Calculated properties

compound; space group; functional; remark; bulk modulus B [GPa]
rhombohedral Mg3Ga2O6; #160; DFT-PBEsol; -; 151
orthorhombic Sb4N6S; #58; hybrid DFT (HSE06); -; 44
monoclinic MnNi2; #12; PET-OMat-S (machine-learned potential); -; 138
monoclinic Rb4IrO4; #12; MACE-MPA-0+D3(BJ) (machine-learned potential); -; 32
orthorhombic BaAuZn; #63; DFT-PBEsol; -; 45
CuHg2GaS4; I-42m; PET-MAD-S 1.6 (machine-learned potential); -; 66
monoclinic CoIrHf3Si4; #8; PET-OMat-S (machine-learned potential); -; 166
monoclinic ordered Sn2Te2.5S0.5; #12; PET-MAD-S 1.6 (machine-learned potential); doubtful: it relaxed to a cell whose proportions differ from the given one's by over 8%; 28
orthorhombic NbWMoCo5; #38; DFT-PBEsol; -; 269
tetragonal Ta5Cr4Mo; #123; DFT (r2SCAN); -; 231
hexagonal Cs2AgAuTe2; #187; LDA+SOC; -; 34
tetragonal Ru2VO6; #136; PET-OMat-S (machine-learned potential); doubtful: it relaxed to a cell whose proportions differ from the given one's by over 8%; 217
C4H4I2CdN2; C2/c; r2SCAN+D3(BJ); -; 15
monoclinic MnFe3; #10; MEAM (force field); -; 160
monoclinic Mg2Cd3ZnS6; #10; SevenNet-0 (machine-learned potential); -; 44
monoclinic ordered KTe0.75Se0.25; #6; PET-OMat-S (machine-learned potential); -; 13